Computed values

r2SCAN meta-GGA run on non-crystalline 64Ta₂O₅-36Al₂O₃ (mol%) (remark: a learned potential made the glass) finished: static dielectric constant = 15.0